Computed values

Within DFT-PBEsol, Fe$_{2}$Co$_{7}$Pt$_{3}$ (Cm) (under biaxial strain of -2% in the (001) plane) is found to have a d$_{max}$ from Co to its first coordination shell of 2.710 Å and an out-of-plane strain normal to (001) of 1.573 %.